{"formula": "ZnCN2", "sg": "I-42d", "case": "(110) surface", "xc": "DFT-r2SCAN", "ionization energy [eV]": 6.3}
{"formula": "Cs2RuO4", "sg": "Pnma", "case": "(001) surface", "xc": "DFT-r2SCAN", "ionization energy [eV]": 3.3}
{"formula": "ordered inverse spinel Zn₂TiO₄", "case": "(001) slab", "xc": "DFT-r2SCAN", "ionization energy [eV]": 6.2}
{"formula": "Hg3ZnS4", "sg": "I-42m", "case": "(001) surface", "xc": "r2SCAN+rVV10", "ionization energy [eV]": 5.8}